Calculations on the cluster-model (Si10, H-capped, (111)-like) corner SiH-Si bond under oxidation by H2O2 with NH3 in aqueous solution (cluster + 3 explicit waters, 1 mol dm⁻³ etchant as a preassociated complex, competing non-lowest path, multistep oxidation) with ωB97M-V/C-PCM//B3LYP-D4 (remark: this method missed its lab check) yield a Gibbs energy barrier at 25 °C (largest rise from the reactants or any minimum reached first) of 96.1 kJ/mol.

With DLPNO-CCSD(T)/CBS//B3LYP-D4 plus ωB97M-V/SMD solvation, we obtain for aqueous-phase Si–H bond scission in SiH3-H by water (aided by NH3) (plus 3 explicit H2O, etchant conc. 1 M, proceeding associatively on a path other than the lowest found) (remark: this method missed its lab check) a Gibbs energy barrier at 25 °C (largest rise from the reactants or any minimum reached first) of 105.1 kJ/mol.

Calculations on the aqueous cleavage of the Si-O bond of Si(SiH3)3-OH (a cluster model of silicon) by acid hydrolysis with H3O⁺ (with 3 extra explicit water molecules and 1 M etchant, via an associative route) with LC-ωPBE-D3(BJ)/SMD//B3LYP-D4 (remark: this method missed its lab check; rough, as its top isn't a saddle; probably too high, as the hydronium must stay beside the bond) yield a Gibbs energy barrier at 25 °C (largest rise from the reactants or any minimum reached first) of 74.2 kJ/mol and a log10 of the Eyring rate per bond in s⁻¹ (25 °C, 1 mol/L of etchant) of -0.2.

With ωB97M-V/SMD//B3LYP-D4, we obtain for Ge–Si oxidation by HO2⁻(aq) in SiGe modeled as the Ge(SiH3)F2-SiH3 cluster (3 additional explicit water molecules, 1 M etchant, stepwise oxidation) (remark: this method missed its lab check; rough, as its top isn't a saddle; ωB97M-V's barriers for Ge and SiGe are far above those from measured etch rates) a Gibbs energy barrier at 25 °C (largest rise from the reactants or any minimum reached first, even off the path) of 54.2 kJ/mol and a log10 of the Eyring rate per bond in s⁻¹ (25 °C, 1 mol/L of etchant) of 3.3.

With r²SCAN-D4/SMD//B3LYP-D4, we obtain for the aqueous cleavage of the Si-O bond of Si(CH3)2F-OSiH3 (a cluster model of a low-k organosilicate) by water (helped by H3PO4) (3 further explicit waters, etchant at 1 mol/L, associative path) (remark: this method missed its lab check) a Gibbs energy barrier at 25 °C (largest rise from the reactants or any minimum reached first) of 81.1 kJ/mol and a log10 of the Eyring rate per bond in s⁻¹ (25 °C, 1 mol/L of etchant) of -1.4.

Calculations on H2O2/HCl oxidation of the Ge-H bond in the SiGe cluster model GeH2(SiH3)-H, in water (3 more explicit waters, c(etchant) = 1 mol/L, etchant preassembled, oxidation in one step) with LC-ωPBE-D3(BJ)/SMD//B3LYP-D4 (remark: this method missed its lab check; B3LYP-D4 and ωB97M-V disagree, so the saddle may be misplaced; ωB97M-V's barriers for Ge and SiGe are far above those from measured etch rates) yield a Gibbs energy barrier at 25 °C (largest rise from the reactants or any minimum reached first) of 149.8 kJ/mol and a log10 of the Eyring rate per bond in s⁻¹ (25 °C, 1 mol/L of preassociated etchant) of -13.5.

With ωB97M-V/SMD//B3LYP-D4, we obtain for the aqueous cleavage of the Sc-N bond of Sc(OH)F(H2O)-NHSc(OH)2(H2O) (a cluster model of ScN) by H2O2 (keeping its O-O bond) (pathway with the entering group first bound to the metal, at 1 M etchant with 3 more explicit waters) (remark: this method missed its lab check; the metal has fewer neighbors than in many solids, so may react far more easily than its film; the metal may hold too few waters; ωB97M-V's barriers on metals are below measured ones; forms with a further bridge, which can be much lower, were left out) a Gibbs energy barrier at 25 °C (largest rise from the reactants or any minimum reached first, even off the path) of 54.7 kJ/mol and a log10 of the Eyring rate per bond in s⁻¹ (25 °C, 1 mol/L of etchant) of 3.2.

Calculations on the reaction Si(OH)3-OGa(OH)2(H2O) + HF2⁻ (aqueous Si–O cleavage, Ga silicate cluster model) (with 3 extra explicit water molecules and 1 M etchant, via an associative route) with PBE0-D3(BJ)/SMD//B3LYP-D4 (remark: this method missed its lab check; the metal has fewer neighbors than in many solids, so may react far more easily than its film; the metal may hold too few waters; forms with a further bridge, which can be much lower, were left out) yield a Gibbs energy barrier at 25 °C (largest rise from the reactants or any minimum reached first) of 41.4 kJ/mol and a log10 of the Eyring rate per bond in s⁻¹ (25 °C, 1 mol/L of etchant) of 5.5.

Calculations on aqueous Si-Ge scission with OH⁻ as the etching species (SiH2(GeH3)-GeH3 cluster for SiGe) (no additional explicit waters, 1 M etchant, associative pathway) with ωB97M-V/SMD//B3LYP-D4 (remark: this method missed its lab check; with so few waters the barrier may be far off; ωB97M-V's barriers for Ge and SiGe are far above those from measured etch rates) yield a Gibbs energy barrier at 25 °C (largest rise from the reactants or any minimum reached first) of 27.4 kJ/mol, a log10 of the Eyring rate per bond in s⁻¹ (25 °C, 1 mol/L of etchant) of 8.0 and a log10 of the second-order Eyring rate constant per bond in L mol⁻¹ s⁻¹ (25 °C, dilute limit) of 8.0.

With r²SCAN-D4/SMD//B3LYP-D4, we obtain for the acetic acid-assisted hydrolysis of the Si-N bond of SiF3-N(SiH3)2 (a cluster model of silicon nitride) in aqueous solution (with 3 extra explicit water molecules and 1 M etchant, via an associative route) (remark: this method missed its lab check; ωB97M-V's Si-N barriers are far below those from measured etch rates) a Gibbs energy barrier at 25 °C (largest rise from the reactants or any minimum reached first) of 35.8 kJ/mol and a log10 of the Eyring rate per bond in s⁻¹ (25 °C, 1 mol/L of etchant) of 6.5.

Calculations on the aqueous oxidation of the Si-As bond of SiH2(OH)-AsH2 (a cluster model of arsenic-doped silicon) by ClO⁻ (+3 explicit H2O, 1 M etchant, 1-step oxidation) with r²SCAN-D4/SMD//B3LYP-D4 (remark: this method missed its lab check; only the oxidant's O transfer was searched, and its Cl transfer may be much faster) yield a Gibbs energy barrier at 25 °C (largest rise from the reactants or any minimum reached first) of 32.6 kJ/mol and a log10 of the Eyring rate per bond in s⁻¹ (25 °C, 1 mol/L of etchant) of 7.1.

Calculations on aqueous In-N scission with HF2⁻ as the etching species (InF2(H2O)-NHIn(OH)2(H2O) cluster for InN) (pathway with the entering group first bound to the metal, at 1 M etchant with 3 more explicit waters) with ωB97M-V/SMD//B3LYP-D4 (remark: this method missed its lab check; the metal has fewer neighbors than in many solids, so may react far more easily than its film; the metal may hold too few waters; ωB97M-V's barriers on metals are below measured ones; forms with a further bridge, which can be much lower, were left out) yield a Gibbs energy barrier at 25 °C (largest rise from the reactants or any minimum reached first, even off the path) of 74.5 kJ/mol and a log10 of the Eyring rate per bond in s⁻¹ (25 °C, 1 mol/L of etchant) of -0.3.

With ωB97M-V/C-PCM//B3LYP-D4, we obtain for the aqueous cleavage of the Ge-O bond of GeH2(GeH3)-OH (a cluster model of germanium) by F⁻ (with 3 extra explicit water molecules and 1 M etchant, via an associative route) (remark: this method missed its lab check; rough, as its top isn't a saddle) a Gibbs energy barrier at 25 °C (largest rise from the reactants or any minimum reached first) of 93.5 kJ/mol and a log10 of the Eyring rate per bond in s⁻¹ (25 °C, 1 mol/L of etchant) of -3.6.

Calculations on aqueous Sn-O scission with HF2⁻ as the etching species (Sn(OH)3-OSn(OH)3 cluster for SnO2) (pathway with the entering group first bound to the metal, at 1 M etchant with 2 more explicit waters) with ωB97M-V/SMD//B3LYP-D4 (remark: this method missed its lab check; the metal has fewer neighbors than in many solids, so may react far more easily than its film; the metal may hold too few waters; ωB97M-V's barriers on metals are below measured ones; forms with a further bridge, which can be much lower, were left out) yield a Gibbs energy barrier at 25 °C (largest rise from the reactants or any minimum reached first) of 53.0 kJ/mol and a log10 of the Eyring rate per bond in s⁻¹ (25 °C, 1 mol/L of etchant) of 3.5.

With ωB97M-V/C-PCM//B3LYP-D4, we obtain for the cluster-model (Si10, H-capped, (111)-like) corner SiF-Si bond under oxidation by H2O2 with HCl in aqueous solution (3 extra waters included explicitly, relative to the preassociated etchant at 1 M, multistep oxidation path) (remark: this method missed its lab check) a Gibbs energy barrier at 25 °C (largest rise from the reactants or any minimum reached first) of 112.0 kJ/mol and a log10 of the Eyring rate per bond in s⁻¹ (25 °C, 1 mol/L of preassociated etchant) of -6.8.

With r²SCAN-D4/SMD//B3LYP-D4, we obtain for the aqueous oxidation of the Ge-Ge bond of GeH2(GeH3)-GeH3 (a cluster model of germanium) by HO2⁻ (1 further explicit water, etchant at 1 mol/L, one-step oxidation) (remark: this method missed its lab check; with so few waters the barrier may be far off; ωB97M-V's barriers for Ge and SiGe are far above those from measured etch rates) a Gibbs energy barrier at 25 °C (largest rise from the reactants or any minimum reached first) of 70.7 kJ/mol and a log10 of the Eyring rate per bond in s⁻¹ (25 °C, 1 mol/L of etchant) of 0.4.

With ωB97M-V/SMD//B3LYP-D4, we obtain for the oxidation of the Si-Si bond in the silicon cluster model Si(SiH3)(OH)2-SiH3 by H2O2 in aqueous solution (1 extra explicit H2O, 1 M etchant, multistep oxidation) (remark: this method missed its lab check) a Gibbs energy barrier at 25 °C (largest rise from the reactants or any minimum reached first) of 105.6 kJ/mol, a log10 of the Eyring rate per bond in s⁻¹ (25 °C, 1 mol/L of etchant) of -5.7 and a log10 of the second-order Eyring rate constant per bond in L mol⁻¹ s⁻¹ (25 °C, dilute limit) of -5.7.

With ωB97M-V/SMD//B3LYP-D4, we obtain for the Si-O bond-breaking step in the wet etch of Si(CH3)2(OH)-OSiH3 (cluster model of an organosilicate low-k dielectric) by aqueous OH⁻ with N(CH3)4⁺ (with 3 extra water molecules treated explicitly, 1 mol L⁻¹ preassembled etchant, via an associative pathway) (remark: this method missed its lab check) a Gibbs energy barrier at 25 °C (largest rise from the reactants or any minimum reached first) of 62.1 kJ/mol and a log10 of the Eyring rate per bond in s⁻¹ (25 °C, 1 mol/L of preassociated etchant) of 1.9.

Calculations on the Ti-N bond-breaking reaction in wet etching of an oxidized titanium nitride surface (modeled as the cluster Ti(OH)3-NHTi(OH)3) by aqueous H3PO4 (pathway with the entering group first bound to the metal, at 1 M etchant with 3 more explicit waters) with PBE0-D3(BJ)/SMD//B3LYP-D4 (remark: this method missed its lab check; rough, as its top isn't a saddle; the metal has fewer neighbors than in many solids, so may react far more easily than its film; the metal may hold too few waters; ωB97M-V's barriers on metals are below measured ones; forms with a further bridge, which can be much lower, were left out) yield a Gibbs energy barrier at 25 °C (largest rise from the reactants or any minimum reached first) of 44.3 kJ/mol and a log10 of the Eyring rate per bond in s⁻¹ (25 °C, 1 mol/L of etchant) of 5.0.

With r²SCAN-D4/SMD//B3LYP-D4, we obtain for the aqueous cleavage of the Sn-O bond of Sn(CH3)(OH)2-OSn(OH)2CH3 (a cluster model of a tin-oxo resist) by two HF (3 further explicit waters, etchant at 1 mol/L, its parts already together, an alternative to the lowest path found, a path on which the metal first binds the new group) (remark: this method missed its lab check; the metal has fewer neighbors than in many solids, so may react far more easily than its film; the metal may hold too few waters; ωB97M-V's barriers on metals are below measured ones; forms with a further bridge, which can be much lower, were left out) a Gibbs energy barrier at 25 °C (largest rise from the reactants or any minimum reached first) of 37.1 kJ/mol.

With ωB97M-V/SMD//B3LYP-D4, we obtain for the aqueous cleavage of the Si-N bond of Si(SiH3)3-NHSiH3 (a cluster model of silicon-rich nitride) by water (helped by H3PO4) (3 additional explicit water molecules, 1 M etchant, direct pathway without adduct formation) (remark: this method missed its lab check; ωB97M-V's Si-N barriers are far below those from measured etch rates) a Gibbs energy barrier at 25 °C (largest rise from the reactants or any minimum reached first) of 39.5 kJ/mol, a log10 of the Eyring rate per bond in s⁻¹ (25 °C, 1 mol/L of etchant) of 5.9 and a log10 of the second-order Eyring rate constant per bond in L mol⁻¹ s⁻¹ (25 °C, dilute limit) of 5.9.

With ωB97M-V/SMD//B3LYP-D4, we obtain for the Ge-H bond cleavage of cluster Ge(SiH3)3-H (SiGe model) by OH⁻(aq) with N(CH3)4⁺(aq) (3 additional explicit water molecules, 1 M preassociated etchant, direct pathway without adduct formation) (remark: this method missed its lab check; rough, as its top isn't a saddle; ωB97M-V's barriers for Ge and SiGe are far above those from measured etch rates) a Gibbs energy barrier at 25 °C (largest rise from the reactants or any minimum reached first) of 117.5 kJ/mol and a log10 of the Eyring rate per bond in s⁻¹ (25 °C, 1 mol/L of preassociated etchant) of -7.8.

Calculations on Ge–Ge bond cleavage by water in the Ge cluster model Ge(GeH3)(OH)2-GeH3 in the aqueous phase (1 extra explicit H2O, pure water, direct path, no adduct) with LC-ωPBE-D3(BJ)/SMD//B3LYP-D4 (remark: this method missed its lab check; ωB97M-V's barriers for Ge and SiGe are far above those from measured etch rates) yield a Gibbs energy barrier at 25 °C (largest rise from the reactants or any minimum reached first) of 169.6 kJ/mol and a log10 of the Eyring rate per bond in s⁻¹ (25 °C, in pure water) of -16.9.

Calculations on the reaction Si(OH)3-OTi(OH)3 + HF2⁻ (aqueous Si–O cleavage, Ti silicate cluster model) (with 3 extra explicit water molecules and 1 M etchant, via an associative route) with r²SCAN-D4/SMD//B3LYP-D4 (remark: this method missed its lab check; the metal has fewer neighbors than in many solids, so may react far more easily than its film; the metal may hold too few waters; forms with a further bridge, which can be much lower, were left out) yield a Gibbs energy barrier at 25 °C (largest rise from the reactants or any minimum reached first) of 39.8 kJ/mol and a log10 of the Eyring rate per bond in s⁻¹ (25 °C, 1 mol/L of etchant) of 5.8.

With r²SCAN-D4/SMD//B3LYP-D4, we obtain for the aqueous-phase reaction Si(OSiH3)2F-OSiH3 + H2O (+ CH3COOH) breaking the Si-O bond (cluster model of SiO2) (with 3 extra explicit water molecules and 1 M etchant, via an associative route) (remark: this method missed its lab check) a Gibbs energy barrier at 25 °C (largest rise from the reactants or any minimum reached first) of 54.1 kJ/mol and a log10 of the Eyring rate per bond in s⁻¹ (25 °C, 1 mol/L of etchant) of 3.3.

With DLPNO-CCSD(T)/CBS//B3LYP-D4 plus ωB97M-V/SMD solvation, we obtain for the aqueous oxidation of the Si-Si bond of Si(SiH3)F2-SiH3 (a cluster model of silicon) by H2O2 (1 further explicit water, etchant at 1 mol/L, multistep oxidation) (remark: this method missed its lab check) a Gibbs energy barrier at 25 °C (largest rise from the reactants or any minimum reached first) of 111.4 kJ/mol and a log10 of the Eyring rate per bond in s⁻¹ (25 °C, 1 mol/L of etchant) of -6.7.

Calculations on the aqueous cleavage of the Si-Si bond of SiH2(SiH3)-SiH3 (a cluster model of silicon) by F⁻ (2 further explicit waters, etchant at 1 mol/L, associative path) with LC-ωPBE-D3(BJ)/SMD//B3LYP-D4 (remark: this method missed its lab check; rough, as its top isn't a saddle) yield a Gibbs energy barrier at 25 °C (largest rise from the reactants or any minimum reached first) of 106.6 kJ/mol and a log10 of the Eyring rate per bond in s⁻¹ (25 °C, 1 mol/L of etchant) of -5.9.

With ωB97M-V/C-PCM//B3LYP-D4, we obtain for the aqueous cleavage of the In-O bond of In(OH)2(H2O)-OSn(OH)3 (a cluster model of an oxide of In, Ga, Zn or Sn, such as IGZO or ITO) by water (3 further explicit waters, in pure water, hydrolysis) (remark: this method missed its lab check; the metal has fewer neighbors than in many solids, so may react far more easily than its film; the metal may hold too few waters; ωB97M-V's barriers on metals are below measured ones; forms with a further bridge, which can be much lower, were left out) a Gibbs energy barrier at 25 °C (largest rise from the reactants or any minimum reached first) of 41.6 kJ/mol and a log10 of the Eyring rate per bond in s⁻¹ (25 °C, in pure water) of 5.5.

With r²SCAN-D4/SMD//B3LYP-D4, we obtain for the aqueous oxidation of the Si-Si bond of SiF3-SiH2PH2 (a cluster model of phosphorus-doped silicon) by peracetic acid (3 additional explicit water molecules, 1 M etchant, stepwise oxidation) (remark: this method missed its lab check) a Gibbs energy barrier at 25 °C (largest rise from the reactants or any minimum reached first) of 26.2 kJ/mol and a log10 of the Eyring rate per bond in s⁻¹ (25 °C, 1 mol/L of etchant) of 8.2.

With r²SCAN-D4/SMD//B3LYP-D4, we obtain for the cleavage of the Si–H bond in the silicon cluster model SiH(SiH3)2–H by HF in aqueous solution (with 2 extra explicit water molecules and 1 M etchant, via an associative route) (remark: this method missed its lab check) a Gibbs energy barrier at 25 °C (largest rise from the reactants or any minimum reached first) of 110.8 kJ/mol and a log10 of the Eyring rate per bond in s⁻¹ (25 °C, 1 mol/L of etchant) of -6.6.

Calculations on the aqueous reaction in which HF breaks the Ge-Ge bond of the Ge model cluster Ge(OH)F2-GeH3 (with 3 extra explicit water molecules and 1 M etchant, via an associative route) with ωB97M-V/C-PCM//B3LYP-D4 (remark: this method missed its lab check; ωB97M-V's barriers for Ge and SiGe are far above those from measured etch rates) yield a Gibbs energy barrier at 25 °C (largest rise from the reactants or any minimum reached first) of 201.5 kJ/mol and a log10 of the Eyring rate per bond in s⁻¹ (25 °C, 1 mol/L of etchant) of -22.5.

With PBE0-D3(BJ)/SMD//B3LYP-D4, we obtain for the aqueous cleavage of the Al-N bond of AlF2(H2O)-NHAl(OH)2(H2O) (a cluster model of AlN) by HF2⁻ (3 further explicit waters, etchant at 1 mol/L, a path on which the metal first binds the new group) (remark: this method missed its lab check; the metal has fewer neighbors than in many solids, so may react far more easily than its film; the metal may hold too few waters; ωB97M-V's barriers on metals are below measured ones; forms with a further bridge, which can be much lower, were left out) a Gibbs energy barrier at 25 °C (largest rise from the reactants or any minimum reached first) of 35.4 kJ/mol and a log10 of the Eyring rate per bond in s⁻¹ (25 °C, 1 mol/L of etchant) of 6.6.